Calculated properties

crystal	system	functional	remark	lower limit of log10 r_uptake(Mo(110)) − log10 r_uptake(SiO2) at 250 °C	lower limit of log10 r_uptake(Mo(110)) − log10 r_uptake(SiO2) at 350 °C	upper limit of the common logarithm of the uptake rate on Mo(110) divided by that on SiO2, 250 °C	upper limit of the common logarithm of the uptake rate on Mo(110) divided by that on SiO2, 350 °C
clean molybdenum (110) versus OH-terminated amorphous SiO2 (4.1 OH/nm²)	initial uptake of tricarbonyl(trimethylenemethane)ruthenium after the inhibitor acetylacetone (enol) (100 Pa; a full layer wherever it stays), precursor at 10 Pa	transition-state theory on optB88-vdW//r²SCAN+rVV10 (no better than guessing on published processes)	r2SCAN+rVV10 missed its lab check on sticking probabilities; first steps on ideal surfaces, not a film's selectivity; one patch of a glass that a learned potential made; the limits are for a further step that takes 1 s or no time; the reference surface relaxed to a lower form; the slab has a lower form; this approach missed its lab check on selectivity; uptake on Mo(110) may be too high	-22.6	-19.2	-20.4	-15.3